Simulation summary

* Cl loss from OsOCl⁺ to give OsO⁺ in the gas phase: ωB97M-V//ωB97X-D3(BJ) (remark: not checked against measurements; a ground state's spin is unsure) dissociation energy at 0 K 4.17 eV
* SiF(NH2)⁻ + NH2 dissociation channel of gas-phase SiF(NH2)2⁻: ωB97M-V//ωB97X-D3(BJ) (remark: not checked against measurements) dissociation energy at 0 K 3.97 eV
* Te(OH)⁻ + OH dissociation channel of gas-phase Te(OH)2⁻: ωB97M-V//ωB97X-D3(BJ) (remark: not checked against measurements) dissociation energy at 0 K 2.03 eV
* gas-phase reaction CFI⁻ → CF + I⁻: ωB97M-V//ωB97X-D3(BJ) (remark: not checked against measurements) dissociation energy at 0 K 0.51 eV